Compound; Symmetry; Method; Drude ħω_p (ab-plane component) [eV]; Free-carrier plasma energy in the c direction [eV]; Bulk resistivity × MFP, directional mean [10⁻¹⁶ Ω m²]; (ρλ)_ab [10⁻¹⁶ Ω m²]; Product of resistivity and electron mean free path along the c direction [10⁻¹⁶ Ω m²]; Poisson's ratio from the Hill-averaged bulk and shear moduli
hexagonal PdNi; #187; DFT (PBEsol); 6.011; 6.059; 5.304; 5.674; 4.692; 0.358